Computed values

Q: What does r2SCAN+rVV10 give for C10H18O4 (P-1)?
A: The mean Bader basin volume (C) is 7.8 Å³, the mean Bader basin volume (H) is 6.8 Å³ and the mean Bader basin volume (O) is 14.0 Å³.